compound	space group	case	method	remark	result
graphite(0001) surface	-	one impact of a neutral 14 eV Ar atom, target at 0 K, bombarded at 60° to the normal, line of incidence 1.62 and 0.99 Å from two C atoms in the top surface plane	r²SCAN molecular dynamics	one trajectory, not a mean	end-of-run kinetic energy of the non-escaping atoms at t = 194 fs 2.37 eV; ΔE_pot at end of run (194 fs) 1.48 eV; energy lost to the surrounding solid (modeled as damping) by the end of the simulation at 194 fs 0.91 eV
bare Ru(0001)	-	reaction [C4H9S]* + MoO2Cl2 → Cl* + [C4H9S]MoO2Cl* at a full inhibitor layer of butanethiol (bound by BuSH → C4H9S* + ½ H2; 5.7 per nm²), less one molecule per cell,, 1.57 nm² cell	r²SCAN+rVV10	not checked against measurements; the separated products may be too high	reaction energy from the separated reactants to the separated products 1.23 eV
c-Si	-	carbon–platinum defect pair (Cᵢ–Pt_Si), charge +1, spin 1/2, about Cs symmetry, nucleus: Si with 1 C at 1.81 Å and 3 Si at 2.34 to 2.39 Å, 1.81 Å from the atom with the most spin	PBEsol on HSE06 geometries	the isotropic part lacks core polarization	isotropic hyperfine constant a(²⁹Si) 16.7 MHz; silicon-29 dipolar hyperfine coupling constant (A∥ − A_iso)/2 0.90 MHz
wz-AlN:Ca,Ti with 8.33% Ca and 8.33% Ti as percentages of all cation sites	-	(0001) film, in-plane biaxial strain +2%, a single quasi-random Al₄₀Ca₄Ti₄N₄₈ configuration	LDA	not checked against measurements	static dielectric constant perpendicular to c at fixed strain 9.76; ε∥(0) for E ∥ c at fixed strain 12.61
Pt	Fm-3m	in shear on (001) along [110], other stresses relaxed	r²SCAN	not checked against measurements; a lower, probably false magnetic state was set aside; sensitive to the electronic smearing; in r2SCAN an instability sets in before the peak	critical engineering shear strain at the stress peak 14 %
the gas-phase reaction ScH3 + NH3 → ScH2(NH2) + H2	-	-	ωB97M-V//PBE0-D3(BJ)	not checked against measurements	ΔrH(298 K) -116.0 kJ/mol; ΔG (298 K, 1 bar) -111 kJ/mol; ΔG (500 K, 1 bar) -109 kJ/mol; ΔG (700 K, 1 bar) -108 kJ/mol
Ruddlesden-Popper Sr2TiO4	-	(001) film at -2% biaxial strain, space group I4/mmm	PBEsol	not checked against measurements	calculated VBM–CBM gap 2.1 eV
gas-phase dissociative electron attachment e⁻ + Sn(vinyl)2 → Sn(vinyl) + C2H3⁻	-	-	r²SCAN-D4//ωB97X-D3(BJ)	not checked against measurements	thermochemical reaction threshold ΔE(0 K) 2.13 eV
an O vacancy near the interface of amorphous HfO2 on amorphous Al2O3	-	0.5 Å into the amorphous HfO2 from interface 2, at a site bonded to 1 Al + 3 Hf, Fermi level at the VBM of amorphous HfO2, against O2 molecules	HISS	one site in one model; not checked against measurements	formation energy, charge state +1 2.33 eV; formation energy, charge state 0 6.37 eV; formation energy, charge state -1 11.92 eV
gaseous Zn(tBu)	-	name: (tert-butyl)zinc	PBE0-D3(BJ)//ωB97X-D3(BJ)	not checked against measurements	VIE 6.71 eV; AIE 6.57 eV; electron affinity at the fixed neutral geometry 0.71 eV; adiabatic electron affinity (EA_a) 0.81 eV; vertical photodetachment energy of the anion 0.85 eV
a-In–Ga–Zn–O with cation ratio In:Ga:Zn = 2:1:2	-	O atom (bonded to 3 In; 3.23 Å from the defect) at an O vacancy holding one H (charge -1; as H on metal; the missing O was bonded to 2 In, 1 Ga and 1 Zn; nearest metals Zn at 1.9 Å, In at 2.0 Å, In at 2.5 Å, Ga at 2.6 Å and Zn at 3.2 Å)	HSE06 on r²SCAN geometries	such values missed their lab check; a learned potential made the glass; metals trap two of the electrons, and in HSE06 such forms are almost never as stable as charge +1	electric quadrupole coupling constant C_Q of the O-17 nucleus 5.53 MHz
the Σ59 (7-13)[11-2] symmetric tilt grain boundary in fcc Cu	-	-	r²SCAN	-	nearest-neighbor Cu-Cu distance (shortest) 2.24 Å
B1 MgO	-	niobium incorporated on the magnesium sublattice (Nb_Mg), most favourable atomic arrangement for each defect charge	HSE06	not checked against measurements	change in defect formation energy at -1.5% volumetric strain under hydrostatic deformation, charge state +3, Fermi level at the VBM 183 meV; change in defect formation energy at +1.5% volumetric strain under hydrostatic deformation, charge state +3, Fermi level at the VBM -178 meV; change in defect formation energy at -2% biaxial strain in the (001) plane, most favorable orientation, charge state +3, Fermi level at the VBM 476 meV; change in defect formation energy at +2% biaxial strain in the (001) plane, most favorable orientation, charge state +3, Fermi level at the VBM -256 meV; change in defect formation energy at -1% strain under uniaxial stress along [110] for charge state +3, most favorable orientation, Fermi level at the VBM 175 meV; change in defect formation energy at +1% strain under uniaxial stress along [110] for charge state +3, most favorable orientation, Fermi level at the VBM 57 meV
monoclinic HfO₂	P2₁/c	indium incorporated on the hafnium sublattice (In_Hf), N↑ − N↓ equivalent to 1 μB at q = 0 and 0 μB at q = -1	HSE06	the same atoms are lower as another defect	ΔQ (0/-1) 3.14 amu^½ Å; maximum atomic displacement between charge states 0 and -1 0.23 Å
gas-phase ion-pair formation e⁻ + Mg(OH)(OtBu) → Mg(OtBu)⁺ (rearranged) + OH⁻ + e⁻	-	-	ωB97M-V//ωB97X-D3(BJ)	not checked against measurements	thermochemical reaction threshold ΔE(0 K) 9.95 eV
ordered inverse spinel Zn₂SnO₄	P4₁22	hafnium incorporated on the tin sublattice (Hf_Sn)	r²SCAN	-	Q_Bader(Hf), q = 0 2.69 e
amorphous SiO₂ with 4.1×10¹⁴ OH/cm²	-	reaction O-H* + Ru(tmm)(CO)3 → O-Ru(CO)3(tmm·H)* (Ru(tmm)(CO)3 = tricarbonyl(trimethylenemethane)ruthenium) at a full inhibitor layer of trimethoxy(propyl)silane (bound by Si(nPr)(OMe)3 + H* → SiC5H13O2* + CH4O; 2.8 per nm²), less one molecule per cell,, 10 Pa gas pressure, 1.45 nm² cell	transition-state theory on rev-vdW-DF2//r²SCAN+rVV10	not checked against measurements; an unconfirmed saddle; one patch of a glass that a learned potential made; the slab has a lower form; with estimated vibrations	Arrhenius activation energy for reaction from the adsorbed state (250 °C) 1.47 eV; lg(k/s⁻¹) for the reaction starting from the adsorbed state, 250 °C -2.1; log10 of the rate constant of the reverse reaction in s⁻¹ at 250 °C 4.8; log10(forward TOF / s⁻¹) at 250 °C, without the back reaction -9.1
H₂O₂ on the bare iridium (111) surface	-	adsorbed as the whole molecule, 0.98 per square nanometre	RPBE	at best metastable, as a reacted form is lower in r2SCAN+rVV10	shortest adsorbate–surface O–Ir distance 2.40 Å
gas-phase reaction PH2(NiPr2) → PH2(NHiPr) + propene	-	-	ωB97M(2)//PBE0-D3(BJ)	not checked against measurements	ΔrH(298 K) 65.4 kJ/mol
alpha-GaN	-	phosphorus incorporated on the nitrogen sublattice (P_N), charge +1, spin 1/2, about C1 symmetry, nucleus: N with 4 Ga at 1.93 to 1.97 Å, 3.2 Å from the atom with the most spin	r²SCAN on HSE06 geometries	-	integrated spin magnetization in the atom's Voronoi volume 0.076 electrons
unsupported (1̄01) nanosheet comprising 8 cationic layers of m-Hf₀.₅Zr₀.₅O₂ (P21/c)	-	3 HF adsorbed on each side of the slab per 35 Å² cell, alternating Hf and Zr cation planes	r²SCAN+rVV10	not checked against measurements; sensitive to the arrangement of H	magnitude of the vacuum-level offset between the two faces 0.00 eV; Δ(E_vac − E_VBM) relative to the bare film (bulk VBM, mean of the two faces) 1.36 eV
hydrogen interstitial (H_i) in a-In-Ga-Zn-O with In:Ga:Zn = 3:2:1	-	174-atom supercell, sample 3	HSE06 + transition-state theory with r²SCAN prefactors	a learned potential made the glass; the activation energy is too high, to judge by measurements	lg(D / cm² s⁻¹) at 100 °C for q = +1 -20.1; lg(D / cm² s⁻¹) at 200 °C for q = +1 -15.8; lg(D / cm² s⁻¹) at 300 °C for q = +1 -13.0; lg(D / cm² s⁻¹) at 400 °C for q = +1 -11.1
alpha-Al2O3	R-3c	interstitial O, charge +2, spin 1, about C1 symmetry, nucleus: O with 4 Al at 1.91 to 2.18 Å and 1 O at 2.11 Å, 2.11 Å from the atom with the most spin	HSE06	a lower, rearranged state exists; the ground state is unsure	a_iso(¹⁷O) -26.1 MHz; uniaxial hyperfine constant b of the oxygen-17 nucleus (A∥ = a + 2b) -51.5 MHz; ¹⁷O nuclear quadrupole coupling e²Qq/h -9.61 MHz; asymmetry parameter η 0.14; integrated spin magnetization in the atom's Voronoi volume 0.628 electrons; s-projected spin magnetization within the atom's PAW sphere 0.011 electrons
HCl-treated ZnO(101̄0) (wurtzite, bare before treatment, 4.5 molecules adsorbed per nm²)	-	removal of one surface atom as H2O(g), lateral cell area of 1.34 nm²	HSE06//r²SCAN+rVV10	not checked against measurements; an upper bound	lowest-energy removal cost among the sites examined, any ligands taken off the surface 1.92 eV